Relaxed structures from a DFT study of Ge on In's site at the In core of the 30° Shockley partial in InP (F-43m)

They can include metastable forms and reference structures, such as a clean host or a free molecule. Learned potentials proposed many of the starting structures, and made any amorphous part.

The defect in the dipole's cell (GeIn287P288, charge +1), relaxed in r2SCAN:
576
Lattice="22.3452 -20.4671 0.9988 21.172 20.4671 -0.9253 0 0 16.707" pbc="T T T"
P 13.006 9.792 -0.406
In 27.543 7.229 -0.252
P 27.512 9.78 -0.254
In 15.432 10.643 -0.283
In 29.912 10.629 -0.339
P 15.459 13.21 -0.266
P 17.892 6.391 -0.228
P 25.141 6.376 -0.191
In 20.31 7.229 -0.191
P 20.282 9.785 -0.209
In 22.695 10.63 -0.203
P 22.698 13.186 -0.166
In 17.888 14.044 -0.174
In 25.104 14.036 -0.199
In 25.208 3.822 -0.129
P 17.958 16.605 -0.077
P 25.13 16.591 -0.117
In 20.385 17.473 -0.06
In 15.859 0.442 0.036
In 22.951 0.416 0.034
P 13.523 -0.482 0.141
In 20.706 -2.982 0.174
In 27.997 -2.99 0.248
In 13.549 -3.037 0.294
P 30.534 -7.221 0.392
P 33 -3.734 0.375
In 11.178 -6.571 0.484
In 32.954 -6.327 0.484
P 11.227 -4.056 0.495
P 8.74 -7.295 0.621
In 6.348 -3.008 0.737
In 35.463 -2.992 0.833
P 6.394 -0.444 0.869
In 4.061 0.47 0.987
In 33.62 0.668 0.969
P 42.939 -0.434 1.098
In 40.54 0.427 1.168
P 4.407 3.004 1.243
P 35.825 -0.481 1.29
In 6.86 3.833 1.304
P 6.921 6.39 1.421
In 35.971 3.917 1.483
P 35.982 6.455 1.549
P 9.975 -0.64 1.632
In 9.359 7.205 1.617
P 11.892 2.921 1.718
P 33.578 3.11 1.667
In 31.149 7.277 1.722
P 31.136 9.821 1.738
In 11.794 10.667 1.665
In 14.301 3.827 1.845
P 14.242 6.385 1.765
P 28.76 6.395 1.831
In 16.666 7.234 1.85
P 16.649 9.793 1.818
In 26.308 10.63 1.841
In 28.808 3.843 1.868
P 21.52 6.38 1.905
In 23.93 7.228 1.895
P 23.901 9.783 1.884
In 19.072 10.632 1.879
P 19.091 13.191 1.914
P 26.304 13.185 1.876
In 21.507 14.045 1.932
P 31.5 -0.376 2.009
P 19.18 2.978 1.956
P 26.423 2.971 1.963
In 21.591 3.826 1.972
P 21.566 16.603 2.022
In 23.978 17.468 1.997
P 24.192 -0.438 2.123
In 12.244 0.409 2.143
In 19.349 0.429 2.137
In 26.589 0.421 2.102
In 21.939 -16.617 2.245
P 16.949 -0.427 2.186
P 19.527 -17.481 2.29
P 22.005 -14.058 2.332
In 24.423 -13.206 2.34
In 22 -6.388 2.341
P 21.936 -3.833 2.266
In 17.104 -2.98 2.3
In 24.348 -2.99 2.277
In 17.217 -13.181 2.392
P 17.207 -10.631 2.424
P 24.45 -10.645 2.371
In 19.616 -9.787 2.375
In 26.871 -9.798 2.418
P 19.588 -7.233 2.358
P 26.871 -7.234 2.387
In 14.754 -6.406 2.447
P 14.71 -3.849 2.409
P 29.269 -3.812 2.359
In 31.691 -2.919 2.396
In 29.295 -6.381 2.462
In 9.963 -3.105 2.477
P 31.726 -10.685 2.562
In 12.377 -9.822 2.567
P 12.359 -7.273 2.609
P 34.164 -7.221 2.602
In 7.533 -6.439 2.716
In 36.603 -6.419 2.831
P 7.559 -3.887 2.776
In 7.821 0.428 2.803
P 36.663 -3.858 2.93
In 39.102 -3 3.018
P 2.978 -0.439 3.094
In 0.593 0.438 3.148
P 39.329 -0.443 3.25
In 36.962 0.477 3.369
P 8.133 2.928 3.377
P 37.11 3.023 3.569
In 10.591 3.723 3.746
P 10.582 6.308 3.729
In 34.781 7.261 3.66
In 32.362 3.901 3.771
P 32.368 6.442 3.789
In 12.998 7.212 3.836
P 13.004 9.787 3.775
In 29.925 10.659 3.832
In 27.547 7.241 3.921
P 27.524 9.794 3.919
In 15.431 10.63 3.903
P 15.459 13.193 3.931
P 15.525 2.972 3.971
P 30.006 3.002 3.968
In 17.95 3.823 4.029
In 25.211 3.83 4.041
P 17.883 6.381 3.953
P 25.146 6.383 3.981
In 20.303 7.226 3.989
P 20.283 9.785 3.971
In 22.697 10.636 3.976
P 22.712 13.196 4.013
In 17.883 14.039 4.005
In 25.122 14.053 3.979
In 30.212 0.463 4.073
P 22.813 2.972 4.066
P 17.949 16.598 4.102
P 25.187 16.615 4.061
In 20.37 17.461 4.121
P 20.585 -0.436 4.21
P 27.827 -0.436 4.195
In 15.663 0.427 4.238
In 22.977 0.421 4.196
P 23.13 -17.472 4.332
In 25.552 -16.611 4.338
In 20.722 -2.988 4.348
In 18.351 -16.607 4.394
P 25.628 -14.054 4.433
In 20.807 -13.198 4.429
P 23.218 -7.234 4.436
In 18.379 -6.394 4.449
P 18.32 -3.84 4.381
P 25.585 -3.834 4.381
In 28.007 -2.988 4.422
P 13.223 -0.436 4.369
P 18.396 -14.049 4.473
In 28.053 -13.21 4.5
P 20.819 -10.64 4.462
P 28.089 -10.647 4.518
In 16.003 -9.801 4.525
In 23.235 -9.793 4.457
P 15.976 -7.25 4.518
In 25.638 -6.394 4.464
In 13.478 -2.987 4.475
P 13.602 -10.665 4.621
In 30.516 -9.802 4.631
P 30.529 -7.226 4.572
P 32.973 -3.746 4.553
In 11.116 -6.361 4.67
In 32.95 -6.336 4.665
P 11.06 -3.77 4.688
P 8.735 -7.258 4.795
In 6.433 -3.003 4.908
In 35.424 -3.001 5.008
P 6.732 -0.442 4.998
In 4.285 0.426 5.138
P 42.899 -0.447 5.278
In 40.525 0.438 5.347
P 35.727 -0.453 5.42
P 4.442 2.981 5.411
In 6.882 3.815 5.463
P 6.93 6.378 5.584
In 35.99 3.915 5.698
P 35.976 6.455 5.747
In 9.362 7.204 5.787
In 11.793 10.672 5.843
In 33.568 0.668 5.894
P 11.841 2.886 5.926
P 33.566 3.151 5.887
P 14.228 6.362 5.947
In 31.147 7.278 5.884
P 31.134 9.823 5.902
In 14.273 3.796 6.035
P 28.757 6.398 6.002
In 16.655 7.222 6.031
P 16.645 9.785 6.004
In 26.309 10.623 6.016
P 19.188 2.977 6.128
P 26.412 2.969 6.132
In 21.598 3.823 6.146
In 28.795 3.847 6.06
P 21.525 6.377 6.08
In 23.934 7.223 6.071
P 23.902 9.778 6.059
In 19.067 10.631 6.057
P 19.088 13.191 6.094
P 26.3 13.176 6.057
In 21.505 14.046 6.107
P 31.376 -0.438 6.237
P 21.567 16.605 6.196
In 23.979 17.478 6.159
P 16.972 -0.436 6.284
P 24.176 -0.442 6.296
In 19.366 0.427 6.273
In 26.571 0.418 6.264
In 21.931 -16.611 6.428
P 21.932 -3.836 6.449
P 19.52 -17.474 6.476
P 22.003 -14.054 6.512
In 24.417 -13.198 6.519
P 24.446 -10.641 6.549
P 19.584 -7.234 6.543
In 21.997 -6.391 6.521
P 14.712 -3.858 6.535
P 29.255 -3.823 6.543
In 17.104 -2.988 6.456
In 24.344 -2.993 6.453
In 17.213 -13.182 6.577
P 17.205 -10.632 6.612
In 19.615 -9.789 6.556
In 26.868 -9.8 6.599
P 26.864 -7.238 6.565
In 14.76 -6.412 6.605
In 29.286 -6.39 6.644
In 31.69 -2.985 6.616
In 12.105 0.402 6.565
P 31.727 -10.687 6.737
In 12.376 -9.826 6.7
P 12.361 -7.279 6.697
P 34.159 -7.219 6.784
In 7.531 -6.458 6.909
In 9.929 -3.106 6.918
In 36.592 -6.398 7.01
P 7.531 -3.91 6.998
P 36.643 -3.836 7.111
In 39.09 -3.003 7.193
P 2.991 -0.426 7.193
In 7.684 0.445 7.228
In 0.591 0.435 7.285
P 39.33 -0.45 7.414
In 36.952 0.429 7.578
P 8.091 2.965 7.579
P 9.934 -0.632 7.742
P 37.101 2.994 7.771
In 34.762 7.296 7.85
In 10.561 3.745 7.942
P 10.575 6.325 7.908
In 32.35 3.941 8.023
P 32.35 6.481 7.966
In 12.996 7.219 8.012
P 13.004 9.794 7.951
In 29.919 10.62 8.013
P 15.555 2.975 8.144
P 29.993 3.002 8.14
P 17.893 6.389 8.128
In 27.547 7.228 8.102
P 20.284 9.783 8.145
P 27.515 9.779 8.098
In 15.427 10.649 8.083
P 15.451 13.218 8.114
P 22.807 2.965 8.246
In 17.968 3.837 8.2
In 25.208 3.817 8.222
P 25.145 6.372 8.159
In 20.312 7.227 8.163
In 22.697 10.628 8.151
P 22.7 13.184 8.188
In 25.106 14.034 8.154
In 17.882 14.05 8.183
P 25.132 16.589 8.236
In 30.144 0.457 8.313
P 17.945 16.61 8.283
In 20.373 17.472 8.298
P 20.55 -0.43 8.394
P 27.763 -0.442 8.363
In 15.861 0.442 8.39
In 22.959 0.413 8.376
P 23.134 -17.477 8.504
In 25.559 -16.616 8.5
In 20.707 -2.983 8.525
P 13.524 -0.482 8.495
In 18.328 -16.616 8.582
P 25.629 -14.059 8.601
In 20.801 -13.204 8.609
P 20.817 -10.647 8.64
In 23.23 -9.799 8.637
P 23.212 -7.242 8.614
In 18.367 -6.387 8.629
In 25.629 -6.4 8.641
P 18.299 -3.83 8.56
P 25.572 -3.843 8.556
In 13.55 -3.038 8.648
In 27.987 -2.987 8.601
P 18.393 -14.059 8.653
In 28.058 -13.225 8.669
P 28.089 -10.659 8.693
In 15.989 -9.789 8.705
P 15.958 -7.235 8.7
P 30.528 -7.233 8.75
P 13.576 -10.62 8.8
In 30.515 -9.808 8.808
In 11.179 -6.574 8.839
In 32.945 -6.326 8.847
P 11.229 -4.057 8.849
P 32.989 -3.746 8.755
P 8.743 -7.302 8.974
In 6.349 -3.009 9.091
In 35.444 -2.891 9.193
P 6.395 -0.446 9.224
In 4.063 0.469 9.343
P 35.553 -0.364 9.532
P 42.913 -0.434 9.457
In 40.504 0.417 9.536
P 4.409 3.003 9.598
In 6.861 3.833 9.659
P 6.921 6.389 9.776
In 35.877 3.884 9.867
P 35.965 6.432 9.909
P 9.977 -0.641 9.986
P 33.523 3.001 10.027
In 9.359 7.206 9.972
In 11.794 10.674 10.022
P 11.892 2.921 10.072
P 14.243 6.385 10.118
In 31.154 7.268 10.086
P 31.136 9.815 10.096
In 14.302 3.827 10.199
In 28.798 3.841 10.24
P 28.759 6.394 10.186
In 16.667 7.233 10.204
In 23.935 7.223 10.248
P 16.652 9.792 10.174
P 23.904 9.778 10.237
In 19.074 10.633 10.232
In 26.311 10.626 10.195
P 26.306 13.182 10.229
P 19.184 2.975 10.309
P 26.414 2.965 10.316
In 21.596 3.821 10.327
P 21.524 6.376 10.258
P 19.093 13.191 10.265
In 21.508 14.044 10.285
In 23.979 17.468 10.349
P 31.342 -0.425 10.368
P 21.567 16.602 10.372
P 16.953 -0.427 10.539
P 24.176 -0.445 10.476
In 12.245 0.409 10.497
In 19.355 0.426 10.489
In 26.571 0.412 10.452
In 21.927 -16.623 10.603
P 21.929 -3.839 10.62
In 24.341 -2.996 10.629
P 19.516 -17.49 10.652
P 21.998 -14.065 10.69
In 17.197 -13.195 10.749
In 24.416 -13.215 10.695
P 24.44 -10.655 10.727
In 19.608 -9.795 10.729
P 26.851 -7.253 10.741
P 19.583 -7.239 10.713
In 21.994 -6.394 10.695
P 29.225 -3.847 10.713
In 17.105 -2.981 10.654
P 17.2 -10.642 10.779
In 26.861 -9.813 10.772
In 14.754 -6.407 10.803
In 29.271 -6.404 10.815
P 14.711 -3.85 10.763
In 9.964 -3.106 10.831
In 31.628 -2.93 10.751
P 31.727 -10.684 10.918
In 12.377 -9.825 10.927
P 12.359 -7.275 10.965
P 34.16 -7.215 10.961
In 7.536 -6.442 11.067
P 7.561 -3.89 11.128
In 33.6 0.597 11.134
In 36.581 -6.36 11.192
In 7.824 0.428 11.156
P 36.62 -3.788 11.305
In 39.077 -2.989 11.375
P 2.973 -0.44 11.446
In 0.586 0.435 11.498
P 39.251 -0.435 11.61
In 36.823 0.424 11.657
P 8.135 2.928 11.731
P 37.071 2.978 11.921
In 34.769 7.245 12.02
In 10.593 3.725 12.099
In 32.367 3.89 12.094
P 10.584 6.31 12.083
P 13.005 9.789 12.127
P 32.357 6.436 12.17
In 13 7.214 12.189
In 29.923 10.659 12.185
P 15.526 2.971 12.324
P 29.999 2.989 12.321
P 17.886 6.378 12.305
P 25.148 6.379 12.337
In 20.306 7.224 12.341
In 27.549 7.236 12.278
P 20.285 9.783 12.322
P 27.524 9.791 12.275
In 15.429 10.642 12.251
In 22.7 10.634 12.328
P 15.457 13.207 12.269
In 25.124 14.052 12.331
In 30.141 0.433 12.414
P 22.816 2.969 12.424
In 17.952 3.82 12.381
In 25.215 3.825 12.4
P 22.714 13.194 12.364
In 17.885 14.04 12.353
P 17.952 16.597 12.442
P 25.189 16.614 12.412
In 20.371 17.463 12.469
P 20.585 -0.439 12.568
P 27.764 -0.444 12.574
In 15.665 0.426 12.59
In 22.977 0.418 12.555
P 23.13 -17.475 12.684
In 18.304 -16.628 12.744
In 25.551 -16.613 12.692
P 18.319 -3.844 12.736
P 25.568 -3.845 12.737
In 20.72 -2.992 12.704
P 13.225 -0.436 12.722
P 18.379 -14.068 12.826
P 25.627 -14.056 12.787
In 20.79 -13.21 12.783
P 20.809 -10.651 12.816
In 23.225 -9.801 12.812
P 23.208 -7.243 12.791
In 18.376 -6.399 12.805
In 25.628 -6.402 12.819
In 13.478 -2.987 12.829
In 27.984 -2.99 12.773
In 28.052 -13.211 12.855
P 28.088 -10.648 12.872
In 15.998 -9.809 12.881
P 15.974 -7.257 12.874
P 30.525 -7.225 12.924
P 32.948 -3.736 12.897
P 13.6 -10.678 12.98
In 30.515 -9.8 12.986
In 11.116 -6.36 13.024
In 32.942 -6.323 13.017
P 11.06 -3.769 13.042
P 8.734 -7.258 13.149
In 6.435 -3.003 13.259
P 6.733 -0.442 13.349
In 35.357 -2.885 13.381
In 4.286 0.427 13.487
P 42.886 -0.444 13.624
In 40.506 0.438 13.673
P 4.444 2.982 13.763
In 6.883 3.816 13.816
P 35.5 -0.305 13.862
P 6.933 6.38 13.938
In 35.923 3.817 14.053
P 35.948 6.38 14.098
In 9.364 7.207 14.141
P 33.502 2.968 14.227
In 31.133 7.292 14.239
In 11.796 10.676 14.194
P 11.841 2.886 14.279
P 14.229 6.361 14.299
P 16.647 9.784 14.347
P 31.13 9.832 14.261
In 14.273 3.796 14.387
In 28.813 3.834 14.415
P 21.524 6.377 14.434
P 28.753 6.39 14.363
In 16.655 7.221 14.379
In 23.934 7.223 14.424
P 23.901 9.778 14.413
In 19.07 10.63 14.407
In 26.308 10.623 14.37
P 19.092 13.191 14.441
P 26.299 13.176 14.411
P 31.465 -0.338 14.525
P 19.189 2.976 14.483
P 26.42 2.972 14.497
In 21.598 3.823 14.501
In 21.508 14.046 14.457
P 21.571 16.605 14.542
In 23.982 17.479 14.509
P 16.971 -0.437 14.638
In 19.366 0.426 14.628
In 26.552 0.422 14.637
P 24.164 -0.445 14.667
P 19.513 -17.476 14.816
In 21.924 -16.612 14.775
P 21.927 -3.842 14.806
In 17.103 -2.989 14.81
In 24.339 -2.997 14.81
P 22.001 -14.055 14.863
In 17.181 -13.219 14.928
In 24.416 -13.195 14.871
P 24.449 -10.637 14.902
In 19.601 -9.804 14.91
P 19.578 -7.246 14.897
P 26.875 -7.226 14.918
In 21.991 -6.398 14.876
P 14.711 -3.859 14.889
P 29.271 -3.789 14.891
In 31.698 -2.905 14.943
In 12.105 0.402 14.918
Ge 33.558 0.697 14.908
P 17.192 -10.66 14.965
In 26.872 -9.791 14.951
In 14.759 -6.413 14.958
In 29.299 -6.365 14.991
P 31.73 -10.683 15.091
In 12.375 -9.826 15.052
P 12.361 -7.279 15.051
P 34.164 -7.212 15.129
In 7.529 -6.456 15.261
In 36.596 -6.38 15.343
In 9.928 -3.104 15.271
P 7.529 -3.908 15.351
P 36.651 -3.81 15.422
In 39.111 -3.008 15.538
P 2.992 -0.425 15.541
In 0.594 0.438 15.626
In 7.683 0.445 15.581
P 39.363 -0.46 15.763
In 36.982 0.374 15.884
P 8.091 2.965 15.932
P 9.933 -0.631 16.095
P 37.115 2.951 16.112
In 34.771 7.293 16.186
In 10.561 3.745 16.295
In 32.371 3.968 16.316
P 10.575 6.324 16.261
P 32.354 6.494 16.313
In 12.996 7.218 16.365
P 15.554 2.976 16.497
P 30.024 2.99 16.502
In 30.164 0.427 16.636
P 22.808 2.968 16.603
In 17.966 3.839 16.553
P 27.787 -0.443 16.725
P 23.135 -17.474 16.849
In 25.56 -16.613 16.85
P 20.545 -0.43 16.753
In 18.331 -16.621 16.923
P 18.299 -3.831 16.914
P 25.58 -3.839 16.912
P 18.391 -14.064 17.001
P 25.631 -14.055 16.952
In 20.8 -13.205 16.959
In 28.06 -13.22 17.021
P 28.093 -10.652 17.045
P 20.818 -10.647 16.992
In 23.232 -9.797 16.989
P 23.218 -7.24 16.967
In 18.367 -6.388 16.982
In 25.636 -6.396 16.994
In 15.99 -9.791 17.054
P 15.959 -7.236 17.053
P 13.578 -10.624 17.15
In 30.519 -9.8 17.159
